Calculated properties

Compound, Space group, Method, Result
Sr2ZnTeO6, C2/m, DFT-PBEsol, shear modulus (Hill average) 34.31 GPa; Young's modulus (Hill average) 94.92 GPa; Poisson's ratio (Hill average) 0.383; longitudinal speed of sound in a polycrystal 5.422 km/s; transverse speed of sound in a polycrystal 2.360 km/s; elastic Debye temperature 341.8 K
BeZn4S3Te2, R3m, PET-OMat-S (machine-learned potential), shear modulus (Hill average) 26.12 GPa; Young's modulus (Hill average) 67.91 GPa; elastic constant C11 89.27 GPa; elastic constant C12 40.76 GPa; elastic constant C13 32.57 GPa; elastic constant C33 120.8 GPa
Zn2SiO4, P-3m1, rigid-ion Morse (force field), shear modulus (Hill average) 54.53 GPa; Young's modulus (Hill average) 142.6 GPa; elastic constant C11 160.8 GPa; elastic constant C12 94.42 GPa; elastic constant C13 71.39 GPa; elastic constant C33 358.1 GPa
Al2Ga2BN5, R3m, PET-OMAD-S (machine-learned potential), shear modulus (Hill average) 85.00 GPa; Young's modulus (Hill average) 224.2 GPa; elastic constant C11 302.4 GPa; elastic constant C12 195.0 GPa; elastic constant C13 97.45 GPa; elastic constant C33 482.2 GPa
Mg2Sr4Sb3As, Cm, PET-OMat-S (machine-learned potential), shear modulus (Hill average) 19.99 GPa; Young's modulus (Hill average) 50.05 GPa; highest zone-centre vibration of the computed cell 244.9 cm⁻¹; energy of mixing from Sr2MgSb2 and Sr2MgAs2 in the Cmc21 structure 3.351 meV/atom; Poisson's ratio (Hill average) 0.252; longitudinal speed of sound in a polycrystal 3.803 km/s
SnSi6C7, I-4m2, PET-OMAD-S (machine-learned potential), shear modulus (Hill average) 152.8 GPa; Young's modulus (Hill average) 365.6 GPa; elastic constant C11 445.0 GPa; elastic constant C12 32.95 GPa; elastic constant C13 126.0 GPa; elastic constant C33 345.5 GPa
Zn2HgCdTeSe3, Cm, DFT-PBEsol, shear modulus (Hill average) 19.50 GPa; Young's modulus (Hill average) 52.22 GPa; highest zone-centre vibration of the computed cell 199.1 cm⁻¹; energy of mixing from CdHgZn2Se4 and CdHgZn2Te4 in the P-42m structure 12.59 meV/atom; Poisson's ratio (Hill average) 0.339; longitudinal speed of sound in a polycrystal 3.563 km/s
Sn2IrRhBa, I-4m2, PET-OMat-S (machine-learned potential), shear modulus (Hill average) 28.27 GPa; Young's modulus (Hill average) 72.95 GPa; elastic constant C11 106.8 GPa; elastic constant C12 39.08 GPa; elastic constant C13 43.63 GPa; elastic constant C33 66.84 GPa
SrBa2B2O6, R-3m, DFT-PBEsol, shear modulus (Hill average) 33.27 GPa; Young's modulus (Hill average) 88.02 GPa; elastic constant C11 170.6 GPa; elastic constant C12 83.64 GPa; elastic constant C13 52.13 GPa
Pd3B2, R-3c, PET-OMAD-S (machine-learned potential), shear modulus (Hill average) 66.99 GPa; Young's modulus (Hill average) 181.9 GPa; elastic constant C11 294.4 GPa; elastic constant C12 138.3 GPa; elastic constant C13 198.0 GPa; elastic constant C33 260.7 GPa
V2TiCN2, P-3m1, PET-OMAD-S (machine-learned potential), shear modulus (Hill average) 155.6 GPa; Young's modulus (Hill average) 391.5 GPa; elastic constant C11 478.1 GPa; elastic constant C12 153.0 GPa; elastic constant C13 184.7 GPa; elastic constant C33 428.8 GPa
RbKAs2F8, C2, SevenNet-l3i5 (machine-learned potential), shear modulus (Hill average) 4.61 GPa; Young's modulus (Hill average) 12.14 GPa; highest zone-centre vibration of the computed cell 580.4 cm⁻¹; Poisson's ratio (Hill average) 0.318; longitudinal speed of sound in a polycrystal 2.377 km/s; transverse speed of sound in a polycrystal 1.227 km/s